First-principles data

MS-B86bl predicts that cubic ZrIrZnIn (F-43m, cubic) (+1% uniaxial strain parallel to [110]) has an electronic density of states near the Fermi level (within about 0.2 eV) of 0.203 states/eV per atom, a mean Fermi velocity ⟨v_F⟩ of 2.644 10⁵ m/s, an E_strain of 0.026 meV/atom and a uniaxial stress (tension positive) of 0.199 GPa. LDA predicts that orthorhombic AgPdO2 (Pmmm, orthorhombic) has an electronic density of states near the Fermi level (within about 0.2 eV) of 0.412 states/eV per atom and a mean Fermi velocity ⟨v_F⟩ of 3.363 10⁵ m/s. r2SCAN predicts that cubic ZrCoPtZn (F-43m, cubic) (with the lattice vectors of ZrCoNiZn) has an electronic density of states near the Fermi level (within about 0.2 eV) of 0.282 states/eV per atom, a mean Fermi velocity ⟨v_F⟩ of 4.954 10⁵ m/s, a spin polarization near E_F of 88.32 % and a highest spin magnetic moment among all atomic sites of 1.257 μB. rev-vdW-DF2 predicts that monoclinic HfSnS2Se2 (C2/m, monoclinic) has an electronic density of states near the Fermi level (within about 0.2 eV) of 0.201 states/eV per atom. HSEsol+SOC gives hexagonal CaZrB4 (P6/mmm, hexagonal) an electronic density of states near the Fermi level (within about 0.2 eV) of 0.204 states/eV per atom. r2SCAN gives rhombohedral KSmSe2 (R-3m, rhombohedral) (pressure: 1.5 GPa) an electronic density of states near the Fermi level (within about 0.2 eV) of 1.258 states/eV per atom, a mean Fermi velocity ⟨v_F⟩ of 0.478 10⁵ m/s, a spin polarization near E_F of 99.63 % and a highest spin magnetic moment among all atomic sites of 5.259 μB. PBEsol+SOC predicts that rhombohedral CuMoF6 (R-3, rhombohedral) has an electronic density of states near the Fermi level (within about 0.2 eV) of 0.708 states/eV per atom, a highest spin magnetic moment among all atomic sites of 1.158 μB and a largest single-atom μ_orb (magnitude) of 0.143 μB. HSE06 gives tetragonal Nb4Co (I4/m, tetragonal) (with the lattice vectors of Nb4Rh) an electronic density of states near the Fermi level (within about 0.2 eV) of 0.554 states/eV per atom. HSE06 gives tetragonal Hf5Cu (P4/mmm, tetragonal) an electronic density of states near the Fermi level (within about 0.2 eV) of 0.745 states/eV per atom. r2SCAN predicts that trigonal ZrVN (P3m1, trigonal) has an electronic density of states near the Fermi level (within about 0.2 eV) of 0.471 states/eV per atom, a mean Fermi velocity ⟨v_F⟩ of 2.492 10⁵ m/s, an intraband plasma frequency ω_p (isotropic average) of 2.768 eV, a bare c-axis plasma frequency ω_p,c of 3.142 eV, a direction-averaged ρλ of 23.51 10⁻¹⁶ Ω m² and a ρ_0λ within the basal plane of 26.23 10⁻¹⁶ Ω m². r2SCAN predicts that tetragonal BaGa3Mg (I4mm, tetragonal) has an electronic density of states near the Fermi level (within about 0.2 eV) of 0.419 states/eV per atom. r2SCAN+SOC predicts that orthorhombic PtRh2Cu (Cmmm, orthorhombic) has an electronic density of states near the Fermi level (within about 0.2 eV) of 1.448 states/eV per atom and a mean Fermi velocity ⟨v_F⟩ of 2.985 10⁵ m/s.